- gaseous ZnEt2, name: diethylzinc (DEZ): G0W0@ωB97X-D3(BJ)//ωB97X-D3(BJ) (remark: not checked against measurements) vertical ionization energy from occupied level 14 (counted from the HOMO, degenerate levels as one) 19.9 eV, vertical ionization energy from occupied level 15 (counted from the HOMO, degenerate levels as one) 23.6 eV
- gaseous Te(OH)(OiPr), name: hydroxo(isopropoxo)tellurium: G0W0@ωB97X-D3(BJ)//ωB97X-D3(BJ) (remark: not checked against measurements) vertical ionization energy from occupied level 14 (counted from the HOMO, degenerate levels as one) 19.1 eV, vertical ionization energy from occupied level 15 (counted from the HOMO, degenerate levels as one) 20.3 eV, vertical ionization energy from occupied level 16 (counted from the HOMO, degenerate levels as one) 22.5 eV, vertical ionization energy from occupied level 17 (counted from the HOMO, degenerate levels as one) 24.6 eV, vertical ionization energy from occupied level 18 (counted from the HOMO, degenerate levels as one) 30.8 eV
- gaseous SnMe3(SiCl3), name: trimethyl(trichlorosilyl)tin: G0W0@ωB97X-D3(BJ)//ωB97X-D3(BJ) (remark: not checked against measurements) vertical ionization energy from occupied level 14 (counted from the HOMO, degenerate levels as one) 25.1 eV, vertical ionization energy from occupied level 15 (counted from the HOMO, degenerate levels as one) 26.1 eV